Simulation summary

K8Cr4UO18(NO3)2 (space group P-1)
functional: r²SCAN
average Bader volume of K: 19.4 Å³
average Bader volume of Cr: 7.2 Å³
average Bader volume of U: 14.9 Å³
average Bader volume of N: 5.6 Å³
average Bader volume of O: 16.9 Å³

orthorhombic PtTiP (space group Pnma)
functional: r²SCAN
average Bader volume of Ti: 10.0 Å³
average Bader volume of Pt: 18.4 Å³
average Bader volume of P: 15.2 Å³

rhombohedral Al$_7$Se$_{10}$ (space group R32)
functional: r2SCAN+rVV10
average Bader volume of Al: 6.6 Å³
average Bader volume of Se: 37.9 Å³

Rb2Cd2PdCl8 (space group C2/m)
functional: r2SCAN+rVV10
average Bader volume of Rb: 26.3 Å³
average Bader volume of Cd: 17.2 Å³
average Bader volume of Pd: 18.7 Å³
average Bader volume of Cl: 28.6 Å³

ScTl (space group P4/mmm)
functional: r²SCAN
average Bader volume of Sc: 13.9 Å³
average Bader volume of Tl: 32.0 Å³

cubic WMn$_2$Si (space group Fm$\bar{3}$m)
functional: r²SCAN
average Bader volume of Mn: 10.5 Å³
average Bader volume of W: 14.0 Å³
average Bader volume of Si: 12.4 Å³

tetragonal RhBaPF (space group P4/nmm)
functional: r²SCAN
average Bader volume of Ba: 24.3 Å³
average Bader volume of Rh: 17.7 Å³
average Bader volume of P: 21.8 Å³
average Bader volume of F: 14.6 Å³

UNi2Al3 (space group P6/mmm)
functional: r²SCAN
average Bader volume of U: 21.4 Å³
average Bader volume of Ni: 20.2 Å³
average Bader volume of Al: 10.7 Å³

C8H6N2S6 (space group P21/c)
functional: r2SCAN+rVV10
average Bader volume of C: 9.2 Å³
average Bader volume of H: 6.2 Å³
average Bader volume of N: 10.4 Å³
average Bader volume of S: 26.6 Å³

tetragonal ZnPd$_9$Zr$_2$ (space group P4/mmm)
functional: r²SCAN
average Bader volume of Zr: 12.3 Å³
average Bader volume of Pd: 16.7 Å³
average Bader volume of Zn: 11.8 Å³

Sc4Al3 (space group P6/mmm)
functional: r²SCAN
average Bader volume of Sc: 16.5 Å³
average Bader volume of Al: 25.1 Å³

Pb5ZrTi4O15 (space group Cmm2)
functional: r²SCAN
average Bader volume of Pb: 20.0 Å³
average Bader volume of Zr: 10.2 Å³
average Bader volume of Ti: 7.3 Å³
average Bader volume of O: 13.0 Å³

hexagonal CoTiSi (space group P$\bar{6}$2m)
functional: r²SCAN
average Bader volume of Ti: 9.6 Å³
average Bader volume of Co: 13.3 Å³
average Bader volume of Si: 15.6 Å³

tetragonal In$_2$Ag$_2$ScYLi$_2$ (space group P$\bar{4}$m2)
functional: r²SCAN
average Bader volume of Li: 3.7 Å³
average Bader volume of Y: 17.3 Å³
average Bader volume of Sc: 13.6 Å³
average Bader volume of Ag: 27.5 Å³
average Bader volume of In: 30.6 Å³

monoclinic MgBaS$_2$ (space group P2$_1$/c)
functional: r2SCAN+rVV10
average Bader volume of Ba: 26.7 Å³
average Bader volume of Mg: 6.1 Å³
average Bader volume of S: 34.3 Å³

monoclinic BiGaAu$_4$ (space group C2/m)
functional: r²SCAN
average Bader volume of Au: 22.3 Å³
average Bader volume of Ga: 12.4 Å³
average Bader volume of Bi: 26.2 Å³